BaSb2Te2S2 (space group P21/m); HSE; theoretical minimum direct band gap: 0.40 eV; theoretical fundamental gap including spin–orbit effects: 0.23 eV
In3Te2Se (space group C2/m); r²SCAN; theoretical minimum direct band gap: 0.83 eV